formula; space group; method; formation enthalpy [eV atom⁻¹]
trigonal KSc3Zr2N6; P-3m1, No. 164; r²SCAN; -1.86
trigonal LiRu7; P-3m1, No. 164; r²SCAN; 0.04
Ba2NI; R-3m; r2SCAN+rVV10; -1.31
hexagonal Zr3C2Po; P63/mmc, No. 194; r²SCAN; -0.87
PbCu7W8O32; C2; r2SCAN+U; -1.72
CsSn7Se14; R-3; r2SCAN+rVV10; -0.50
BaMgC; P4/nmm; r²SCAN; 0.30
Os2GaAl3; C2; r2SCAN+rVV10; -0.50
triclinic CaFe4(AsO4)2(SO4)4; P1, No. 1; r2SCAN+rVV10; -1.65
triclinic Ga8Ti8O27S; P1, No. 1; HSE06; -2.49
tetragonal NaBeN; P4/nmm, No. 129; r²SCAN; -0.66
ScTa2C3; P-3m1; r²SCAN; -0.81
tetragonal SrSc4Ru4; P4/nmm, No. 129; r²SCAN; -0.36
antiperovskite Co4N; -; r²SCAN; 0.09
rhombohedral GaSiTe; R-3m, No. 166; r2SCAN+D4; -0.26
cubic Ta3Re; Fm-3m, No. 225; PBEsol; -0.22